DFT results

Compound; Case; Functional; Remark; Monolayer thickness d between the uppermost atoms of the uncoated substrate and of the molecules, neglecting H [Å]
hydroxylated rutile SnO2(110), with 4.7 terminal OH and 4.7 bridging OH per nm²; ordered monolayer of the silanetriol C10H7F17O3Si (O-H* + R-Si(OH)3 → O-Si(OH)2R* + H2O, R = 1H,1H,2H,2H-perfluorodecyl), 2.33 molecules per nm², 1 per cell; rev-vdW-DF2; "this kind of calculation missed its lab check; sensitive to the slab's thickness; the silanes aren't cross-linked"; 10.2